First-principles data

* LiGdOS (space group P4/nmm): r²SCAN electron effective mass in the ab plane 0.40 m₀, me*[001] 1.6 m₀
* Li₂ReCl₆ (space group Pnnm): r²SCAN me*[001] 7.2 m₀, me* along b 16 m₀, conduction-band effective mass along a 19 m₀
* Na₆TeO₆ (space group R3̄): r²SCAN electron effective mass in the ab plane 0.45 m₀, me*[001] 0.38 m₀
* KCuHfF7 (space group Cmcm): r²SCAN me*[001] 3.5 m₀
* Pa2IBr8 (space group C2/m): r2SCAN+rVV10 me*[001] 1.3 m₀
* Rb3Y2UTe6 (space group C2/m): r2SCAN+rVV10 conduction-band effective mass along a 0.41 m₀, me* along b 0.41 m₀, effective electron mass along c* 0.72 m₀
* Na₂OsO₄ (space group P6̄2m): r²SCAN electron effective mass in the ab plane 32 m₀, me*[001] 6.4 m₀
* Lu2NiMnO6 (space group P21/c): r2SCAN+U me* along b 1.9 m₀, electron effective mass in a direction tilted 8 degrees from the perpendicular to the ab plane 2.6 m₀, me* at 8° from a 5.3 m₀
* BaPd2SnS4 (space group C2): r²SCAN me* along b 0.62 m₀, me* (13° from a*) 0.75 m₀, me* at 13° from c 0.77 m₀
* IrSe₂ (space group Pnma): r²SCAN me*[001] 0.77 m₀, conduction-band effective mass along a 0.90 m₀, me* along b 1.3 m₀
* Cs₂GeCl₄ (space group I4/mmm): r2SCAN+rVV10 electron effective mass in the ab plane 0.23 m₀, me*[001] 8.3 m₀
* C₂H₃CdCl₂N₃S (space group P2₁/c): r2SCAN+rVV10 me* along b 10 m₀, electron effective mass along a direction 21° from [101] 24 m₀